Computed values

| formula | space group | system | functional | first-inflection energy of the nitrogen K absorption edge with a full 1s core hole [eV] | photon energy of the first N K-edge NEXAFS peak (FCH) [eV] | absorption cross-section at the first N K-edge peak with a full core hole [Mb] | N K-edge XANES main peak position with a full core hole [eV] |
|---|---|---|---|---|---|---|---|
| Sr2NiPdB2N2 | P-4m2 | element: N, hole: whole | r²SCAN, with a whole hole | 396.3 | 397.1 | 0.869 | 400.2 |